Calculated properties

When zb-GaN:Sc with Sc on 16.7% of cation sites (stress-free, Ga40Sc8N48 SQS supercell, one configuration) is calculated with DFT-r2SCAN (remark: not checked against measurements), the ΔE vs. wurtzite (B4) is 28.1 meV per formula unit.
We ran r²SCAN+rVV10 on zinc blende GaN with Mg on 8.33% of the cation sites and Hf on 8.33% of the cation sites (stress-free, one quasi-random Ga40Mg4Hf4N48 cell) (remark: not checked against measurements) and found that its ΔE vs. wurtzite (B4) is 17.7 meV per formula unit.